Computed values

formula, functional, remark, result
one Ti atom on free-standing monolayer 1H-MoS₂ with O substituting both S atoms of one column, rev-vdW-DF2 on r2SCAN+rVV10 geometries, the same calculation in r2SCAN+rVV10 missed its lab check, "energy at the penetration transition state, referenced to the free atom -1.53 eV; saddle-point energy for permeation through the sheet, relative to an adatom on the pristine sheet 1.19 eV"
single Mn adatom on free-standing graphene containing a reconstructed V2(555-777) divacancy, RPBE on r2SCAN+rVV10 geometries, the same calculation in r2SCAN+rVV10 missed its lab check; a lower path may be missing, "energy at the penetration transition state, referenced to the free atom 1.86 eV; saddle-point energy for permeation through the sheet, relative to an adatom on the pristine sheet 1.63 eV"
single N atom on a freestanding h-BN monolayer with one B vacancy, r2SCAN+rVV10, r2SCAN+rVV10 missed the one such barrier measured; changing places with one of the sheet's atoms may be far easier, ETS for permeation (relative to the free atom) -7.36 eV; energy relative to ½ N2 (at the transition state for passing through) -2.59 eV; energy relative to an adatom on the pristine sheet (at the transition state for passing through) -7.18 eV
isolated Ir atom on free-standing Stone-Wales-defected graphene, rev-vdW-DF2 on r2SCAN+rVV10 geometries, "the same calculation in r2SCAN+rVV10 missed its lab check; the atom heals the defect; the highest hop lies on one face, not in the crossing", "energy at the penetration transition state, referenced to the free atom -0.75 eV; saddle-point energy for permeation through the sheet, relative to an adatom on the pristine sheet 0.76 eV"